- RuCo3Si8 (Cmmm), at 4 GPa: PBEsol density of states within about 0.4 eV of the Fermi level 0.398 states/eV per atom
- P13C2 (R-3m): PBEsol density of states within about 0.4 eV of the Fermi level 0.391 states/eV per atom
- MnIrPt6 (I4/mmm), (001) in-plane biaxial strain of +2.4%: LDA density of states within about 0.4 eV of the Fermi level 1.121 states/eV per atom, largest spin moment on one atom 3.770 μB
- PtNb2S6 (P-1), P-1 order: BEEF-vdW density of states within about 0.4 eV of the Fermi level 0.392 states/eV per atom
- CrCu4 (P-1): PBEsol (remark: not the ground state) density of states within about 0.4 eV of the Fermi level 0.586 states/eV per atom, largest spin moment on one atom 3.039 μB
- Ca2CoNi3 (C2/m), +3.6% uniaxial strain along [010], other dimensions held: HSE12 density of states within about 0.4 eV of the Fermi level 0.261 states/eV per atom, spin polarisation near the Fermi level -3.02 %, largest spin moment on one atom 1.891 μB
- FeRuAg2O8 (I-4): N12 density of states within about 0.4 eV of the Fermi level 0.341 states/eV per atom, spin polarisation near the Fermi level 28.02 %, largest spin moment on one atom 0.853 μB
- Au8In2SnPbSb4 (Cmmm), +3% shear strain between [100] and [010]: HSEsol+SOC density of states within about 0.4 eV of the Fermi level 0.374 states/eV per atom
- Hf5S6Te4 (P3m1): LDA density of states within about 0.4 eV of the Fermi level 0.268 states/eV per atom
- Au2Al3Zn (Pn-3m): optB88-vdW (remark: doubtful) density of states within about 0.4 eV of the Fermi level 0.352 states/eV per atom
- TiW2 (P63/mmc): PBEsol density of states within about 0.4 eV of the Fermi level 0.600 states/eV per atom
- Co2Cu3NiAl6 (Pm): r2SCAN density of states within about 0.4 eV of the Fermi level 0.365 states/eV per atom